Calculated properties

Ti-doped wurtzite GaN with Ti on 18.8% of cation sites and charge-compensating vacancies on 6.25% of cation sites, stress-free, one Ga36Ti9N48 SQS, most favourable unconstrained ferroelectric reversal path identified in a cell of 48 f.u. | DFT-PBEsol (remark: not checked against measurements) | ferroelectric switching barrier: 89.7 meV per formula unit
bare (110)-oriented molybdenum surface, Si atom (bonded to N and 3 C) of intact adsorbed SiMe3(NMe2), surface concentration Γ = 0.89 nm⁻² | PBEsol ΔSCF on r2SCAN+rVV10 geometries (remark: not checked against measurements; at best metastable, as a reacted form is lower; the hole is probably overscreened in this small cell) | core-level Si 2p3/2 binding-energy shift (relative to Si bonded to N and 3 C in gaseous SiMe3(NMe2), after adding the adsorbate-free surface's work function): 0.19 eV
Pca2₁ HfO2 with 6.25% Y on cation sites, compensated by vacancies on 1.56% of O sites, at zero stress, single quasirandom Hf30Y2O63 supercell without domain walls, tensor axes: 1 long axis, 3 along P (P = 0 in fluorite) | DFT-r2SCAN (remark: not checked against measurements) | C11: 366 GPa | C22: 396 GPa | C33: 395 GPa | C23: 129 GPa | C13: 110 GPa | C12: 143 GPa
amorphous AlF3, reaction AlI2* + F* + HI(g) → AlI3* + HF(g) at a top Al atom (originally bonded to 5 F), 1.39 nm² cell | HSE06-D3(BJ)//r2SCAN+rVV10 (remark: not checked against measurements; a state may be metastable; one site of one small amorphous model) | energy of reaction for ligand uptake: 1.16 eV
the reaction CH4* → CH3* + H* on Si-terminated C54-TiSi2(111) | harmonic transition-state theory on RPBE//rev-vdW-DF2 | log₁₀ of the forward rate constant kf (s⁻¹) at 200 °C: -7.3 | log₁₀ of the forward rate constant kf (s⁻¹) at 300 °C: -4.4 | log₁₀ of the forward rate constant kf (s⁻¹) at 400 °C: -2.4 | common logarithm of the rate constant of the back reaction in s⁻¹ per site, at 300 °C and unit coverages: 2.1 | log10 of the reactive sticking coefficient at 300 °C: -17.5
breakdown of SiCl3CH3 already adsorbed on copper (111) into CH3* and SiCl3* | rev-vdW-DF2 (remark: this method missed its lab check; a lower path, on which other bonds change too, may exist; only an estimate, as no saddle converged; further bonds break past the saddle) | intrinsic activation energy of the surface step, from the adsorbed reactant: 1.49 eV | apparent activation barrier, referenced to the gas-phase reactant: 1.08 eV
bare (100)-oriented silicon surface with asymmetric dimers in a primitive (2×2) pattern, C atom (bonded to 3 F and C; one of 2 alike) of intact adsorbed hexafluoroacetylacetone (enol), surface concentration Γ = 0.85 nm⁻² | r2SCAN+rVV10 | minimum C–F bond length: 1.34 Å | maximum C–F bond length: 1.35 Å | length of the C–C bond: 1.51 Å | vertical distance above the highest heavy atom of the adsorbate-free surface: 3.2 Å
amorphous In-Ga-Zn oxide (In:Ga:Zn = 2:1:2), In atom (neighbours O at 2.06, 2.08, 2.13, 2.20 and 2.28 Å; nearest metal Zn at 3.10 Å; 2.53 Å from the defect) at interstitial H (charge +1; as a hydroxyl; nearest metals In at 2.5 Å, Zn at 2.7 Å, In at 2.8 Å, Ga at 2.9 Å and In at 3.1 Å) | r2SCAN ΔSCF (remark: not checked against measurements; a learned potential made the glass; without the cell's charged background, about 0.2 eV higher per unit of positive charge) | XPS chemical shift ΔEb of the In 3d level relative to its mean in the defect-free film: 0.37 eV
near-interface Si dangling bond with three Si back-bonds at Si2N2O/Si(001), 1.0 Å into the Si from interface 2, total charge 0, reaction: Si• + HF → Si-F + H | HISS (remark: one path at one site in one model; the released atom ends up bonded, not free; an end point may not be fully relaxed; not checked against measurements) | relative energy of the initial state (zero: separated neutral dangling bond and HF gas molecule): 0.48 eV | energy of the final state with respect to the neutral dangling bond plus free HF: -0.08 eV | reaction energy for infinitely separated reactants and products: 0.48 eV
standard-density a-SiO2 network prepared by the bond-switch technique, reaction Si-O + NH3 → Si-NH2 + H-O of one molecule with one Si-O bond, single site chosen for a low-energy product: bond length 1.64 Å, Si under attack with 4 O neighbors, departing O with 2 Si neighbors and a bond angle of 143° | transition-state theory on r2SCAN+rVV10 (remark: not checked against measurements; the glass is a bond-switching model; may be several orders of magnitude too high; rough, as the saddle's unstable mode wasn't resolved; no tunnelling or back reaction) | log₁₀ of the elementary-step rate constant in s⁻¹ once the molecule has reached the bond, at 25 °C: -8.8 | log₁₀ k_eff (effective rate per bond in s⁻¹, equilibrium with 1 bar gas, 25 °C): -8.9
AlN (space group P63mc), substitutional B on the Al site at the (10-10) IDB*, in the q = 0 charge state | PBEsol on r2SCAN geometries (remark: not checked against measurements) | segregation energy at the site closest to the fault plane (negative = bound): -0.146 eV
otherwise bare Ge(001)-(2×1), reaction SiH2Cl* → SiH2* + Cl* (decomposition of an adsorbed fragment; the group's Cl moves to a surface Ge atom that is three or more bonds from its site, and its Si atom bonds to a surface Ge atom that is two bonds from its site) at the two atoms of one dimer (Ge-SiH2Cl and Ge-Cl), 2.56 nm² surface cell | transition-state theory on r2SCAN+rVV10 (remark: this method missed its lab check on barriers; a higher saddle may lie on the way; a state with two lone dangling bonds may have a lower, spin-polarized form; other bonds change too) | log10(k/s⁻¹) at 300 °C: 0.6 | log10(k/s⁻¹) at 400 °C: 2.4 | log10(k/s⁻¹) at 500 °C: 3.7